Mg<sub>3</sub>Nb<sub>6</sub>O<sub>11</sub> (space group #164); DFT-r2SCAN; theoretical E<sub>g</sub> (direct): 1.003 eV
anti-Ruddlesden–Popper Ca<sub>4</sub>Bi<sub>2</sub>O, sheared by +2.4% between the [001] and [100] axes; DD-r2SCANH; theoretical E<sub>g</sub> (direct): 1.942 eV